DFT results

Formula & Space group & Method & Result \\
\hline
C$_{14}$H$_{17}$NO$_3$ & Cc & r2SCAN+rVV10 & m$_e$* (DOS) 9.3 m_e; N$_c$ at 300 K 7.1e+20 cm^-3; energy separation to the next conduction band 0.00 eV; hole effective mass 4.4 m_e; density-of-states mass m$_d$* for holes 12 m_e; valence band effective density of states N$_v$ at 300 K 1.1e+21 cm^-3 \\
V$_2$ZrLi$_3$Se$_6$ & C2/m & r2SCAN meta-GGA & m$_e$* (DOS) 14 m_e; N$_c$ at 300 K 1.3e+21 cm^-3; splitting between the lowest CB and the next like-spin CB 0.70 eV; hole effective mass 2.4 m_e; density-of-states mass m$_d$* for holes 2.9 m_e; valence band effective density of states N$_v$ at 300 K 1.2e+20 cm^-3 \\
PuSrTlBr$_6$ & P$\bar{3}$1c & r2SCAN+rVV10 & m$_e$* (DOS) 15 m_e; N$_c$ at 300 K 1.4e+21 cm^-3; splitting between the lowest CB and the next like-spin CB 0.00 eV; separation between the spin-up and spin-down conduction band minima 1.65 eV; density-of-states mass m$_d$* for holes 22 m_e; valence band effective density of states N$_v$ at 300 K 2.6e+21 cm^-3 \\
AgCuFeO4 & C2/m & r2SCAN+U & m$_e$* (DOS) 7.7 m_e; N$_c$ at 300 K 5.3e+20 cm^-3; splitting between the lowest CB and the next like-spin CB 0.00 eV; hole effective mass 1.2 m_e; density-of-states mass m$_d$* for holes 1.6 m_e; valence band effective density of states N$_v$ at 300 K 4.9e+19 cm^-3 \\
PaInMnO$_6$ & P312 & r2SCAN+U & m$_e$* (DOS) 9.9 m_e; N$_c$ at 300 K 7.9e+20 cm^-3; splitting between the lowest CB and the next like-spin CB 0.01 eV; hole effective mass 2.6 m_e; density-of-states mass m$_d$* for holes 6.5 m_e; valence band effective density of states N$_v$ at 300 K 4.1e+20 cm^-3 \\
C$_{12}$H$_{24}$MnN$_{10}$O$_8$ & P$\bar{1}$ & r2SCAN+rVV10 & m$_e$* (DOS) 4.4 m_e; N$_c$ at 300 K 2.3e+20 cm^-3; splitting between the lowest CB and the next like-spin CB 0.22 eV; separation between the spin-up and spin-down conduction band minima 0.05 eV; density-of-states mass m$_d$* for holes 15 m_e; valence band effective density of states N$_v$ at 300 K 1.5e+21 cm^-3 \\
SnPtZr & F$\bar{4}$3m & r2SCAN meta-GGA & m$_e$* (DOS) 1.9 m_e; N$_c$ at 300 K 6.6e+19 cm^-3; energy separation to the next conduction band 0.51 eV; hole effective mass 0.77 m_e; density-of-states mass m$_d$* for holes 2.7 m_e; valence band effective density of states N$_v$ at 300 K 1.1e+20 cm^-3 \\
SrLaCuSe3 & Pnma & r2SCAN+rVV10 & m$_e$* (DOS) 0.58 m_e; N$_c$ at 300 K 1.1e+19 cm^-3; energy separation to the next conduction band 0.14 eV; hole effective mass 1.1 m_e; density-of-states mass m$_d$* for holes 2.3 m_e; valence band effective density of states N$_v$ at 300 K 8.9e+19 cm^-3 \\
Y$_3$KF$_{10}$ & Fm$\bar{3}$m & r2SCAN meta-GGA & m$_e$* (DOS) 1.1 m_e; N$_c$ at 300 K 3e+19 cm^-3; energy separation to the next conduction band 0.93 eV; hole effective mass 19 m_e; density-of-states mass m$_d$* for holes 23 m_e; valence band effective density of states N$_v$ at 300 K 2.7e+21 cm^-3 \\
Ac$_2$PrRb$_3$Se$_6$ & C2/m & r2SCAN+rVV10 & m$_e$* (DOS) 1.1 m_e; N$_c$ at 300 K 2.9e+19 cm^-3; energy separation to the next conduction band 0.34 eV; hole effective mass 1.3 m_e; density-of-states mass m$_d$* for holes 1.9 m_e; valence band effective density of states N$_v$ at 300 K 6.6e+19 cm^-3 \\
C16H16Se2 & P21/c & r2SCAN+rVV10 & m$_e$* (DOS) 8.1 m_e; N$_c$ at 300 K 5.8e+20 cm^-3; energy separation to the next conduction band 0.00 eV; hole effective mass 5.2 m_e; density-of-states mass m$_d$* for holes 4.0 m_e; valence band effective density of states N$_v$ at 300 K 2e+20 cm^-3 \\
WZn$_2$MgN$_4$ & I$\bar{4}$2m & r2SCAN meta-GGA & m$_e$* (DOS) 0.75 m_e; N$_c$ at 300 K 1.6e+19 cm^-3; energy separation to the next conduction band 0.56 eV; hole effective mass 1.3 m_e; density-of-states mass m$_d$* for holes 2.3 m_e; valence band effective density of states N$_v$ at 300 K 9e+19 cm^-3 \\